Task: estimate the r²SCAN result for a-La$_{0.95}$Zr$_{0.05}$O$_{x}$ (remark: a learned potential made the glass).
Answer: static dielectric constant 25.852

Task: estimate the r2SCAN+rVV10 result for a-Se$_{0.95}$As$_{0.05}$ (remark: a learned potential made the glass).
Answer: constant-volume specific heat (harmonic approximation, 100 K) 0.231 J/g·K, constant-volume specific heat (harmonic approximation, 150 K) 0.269 J/g·K, constant-volume specific heat (harmonic approximation, 200 K) 0.287 J/g·K, constant-volume specific heat (harmonic approximation, 250 K) 0.297 J/g·K, constant-volume specific heat (harmonic approximation, 300 K) 0.303 J/g·K and constant-volume specific heat (harmonic approximation, 400 K) 0.308 J/g·K

Task: estimate the r²SCAN result for Co$_{0.6}$P$_{0.25}$Zr$_{0.15}$ metallic glass (remark: a learned potential made the glass).
Answer: constant-volume specific heat (harmonic approximation, 500 K) 0.422 J/g·K and constant-volume specific heat (harmonic approximation, 600 K) 0.427 J/g·K

Q: What does r2SCAN+rVV10 give for amorphous In46Zn35Sn19 oxide (remark: a learned potential made the glass; this method failed its lab check; its conductivities tend to be low)?
A: The κ$_{AF}$ at 100 K is 0.453 W/(m K), the κ$_{AF}$ at 150 K is 0.594 W/(m K), the κ$_{AF}$ at 200 K is 0.691 W/(m K), the κ$_{AF}$ at 250 K is 0.757 W/(m K), the κ$_{AF}$ at 400 K is 0.857 W/(m K) and the κ$_{AF}$ at 500 K is 0.886 W/(m K).